{"formula": "Ni8FeS8", "sg": "#225", "xc": "DFT (r2SCAN)", "⟨V_Bader⟩(Ni) [Å^3]": 11.0, "⟨V_Bader⟩(Fe) [Å^3]": 10.7, "⟨V_Bader⟩(S) [Å^3]": 18.8}
{"formula": "LiPbLuSe3", "sg": "#12", "xc": "DFT (r2SCAN)", "principal EFG component V_zz at the Li site [×10²¹ V/m²]": -0.087, "asymmetry parameter η of the Li EFG tensor": 0.48, "Li quadrupolar coupling constant C_Q (absolute value) [MHz]": 0.084, "highest nuclear quadrupole resonance frequency of lithium [MHz]": 0.044, "principal EFG component V_zz at the Pb site [×10²¹ V/m²]": 17.4, "asymmetry parameter η of the Pb EFG tensor": 0.28}
{"formula": "K3YSb2Te6", "sg": "#12", "xc": "r2SCAN+rVV10", "5s orbital population per Te atom (occupied states)": 1.8, "VBM-referenced center of mass of the occupied Te 5s partial DOS [eV]": -10.35, "5p orbital population per Te atom (occupied states)": 4.7, "VBM-referenced center of mass of the occupied Te 5p partial DOS [eV]": -1.74}
{"formula": "CsThBS4", "sg": "#11", "xc": "r2SCAN+rVV10 shifted to the HSE06 gap", "n (λ = 589 nm, E nearly ⊥ ab)": 2.34, "index of refraction along b at a wavelength of 589 nm": 2.43, "index of refraction at 589 nm along a principal axis tilted 6° from a": 2.48}
{"formula": "SrCdBiF", "sg": "#129", "xc": "hybrid DFT (HSE06)", "computed bandgap energy [eV]": 1.02}
{"formula": "FeNiGe", "sg": "P21/m", "xc": "DFT (r2SCAN)", "Fe 3d contribution to N(E_F) in states per eV per Fe atom": 0.53, "Ni 3d contribution to N(E_F) in states per eV per Ni atom": 0.38, "Ge 4s contribution to N(E_F) in states per eV per Ge atom": 0.033, "Ge 4p contribution to N(E_F) in states per eV per Ge atom": 0.20}
{"formula": "Tl2CeF6", "sg": "#71", "xc": "DFT (r2SCAN)", "energy above the hull (EAH) [meV/atom]": 0.0, "cohesive energy (E_coh) [eV per atom]": 4.60, "density ρ [g cm⁻³]": 6.59, "formation energy with SOC [eV per atom]": -3.063}
{"formula": "PtZn5", "sg": "#12", "xc": "DFT (r2SCAN)", "width of the energy range where the principal components of Re ε differ in sign [eV]": 0.00, "avg. Im ε_inter for λ from 800 to 2500 nm": 34}
{"formula": "BaMgAu2Ga", "sg": "#119", "xc": "DFT (r2SCAN)", "color coordinate L*": 84, "a* (CIELAB colour)": 0.00, "CIELAB b*": 13, "C*": 13}
{"formula": "Rb3MoF8", "sg": "#36", "xc": "r2SCAN+U", "electron effective mass m_n* (density of states) [m₀]": 22, "effective density of states in the conduction band at 300 K [per cm³]": 2.6e+21, "separation between the lowest conduction band and the next one of the same spin [eV]": 0.00, "separation between the spin-up and spin-down conduction band minima [eV]": 0.64, "effective mass (holes) [m₀]": 46, "DOS effective mass m*_DOS (holes) [m₀]": 11}
{"formula": "KAgY2F8", "sg": "Pmmm", "xc": "r2SCAN + SOC", "spin splitting ΔE_VB [meV]": 0.00, "valence-band spin-splitting coefficient α [eV Å]": 0.00, "CB spin splitting [meV]": 0.00, "coefficient α of the linear-in-k spin splitting in the conduction band [eV Å]": 0.00}
{"formula": "ThTcAsN", "sg": "#129", "xc": "DFT (r2SCAN)", "⟨V_Bader⟩(Th) [Å^3]": 19.8, "⟨V_Bader⟩(Tc) [Å^3]": 18.0, "⟨V_Bader⟩(As) [Å^3]": 22.2, "⟨V_Bader⟩(N) [Å^3]": 13.4}